When the initial uptake of tricarbonyl(2,3-dimethylbutadiene)ruthenium after the inhibitor ethanol (100 Pa; a layer with a one-molecule gap in each cell wherever it stays) on clean TiN(100) vs. amorphous Si3N4 (4.3 NH2/nm², 4.3 NH/nm²) (at 10 Pa precursor) is calculated with transition-state theory on optB88-vdW//r2SCAN+rVV10 (no better than guessing on published processes) (remark: r2SCAN+rVV10 missed its lab check on sticking probabilities; first steps on ideal surfaces, not a film's selectivity; one patch of a glass that a learned potential made; the limits are for a further step that takes 1 s or no time; the slab has a lower form; this approach missed its lab check on selectivity; uptake on Si3N4 is rough; uptake on TiN(100) may be too low), the lower limit of log10 of the uptake rate on TiN(100) over that on Si3N4 (150 °C) is -8.5, the lower limit of log10 of the uptake rate on TiN(100) over that on Si3N4 (250 °C) is -10.0, the lower limit of log10 of the uptake rate on TiN(100) over that on Si3N4 (350 °C) is -10.9, the upper limit of log10 of the uptake rate on TiN(100) over that on Si3N4 (150 °C) is -6.8, the upper limit of log10 of the uptake rate on TiN(100) over that on Si3N4 (250 °C) is -6.0 and the upper limit of log10 of the uptake rate on TiN(100) over that on Si3N4 (350 °C) is -5.4.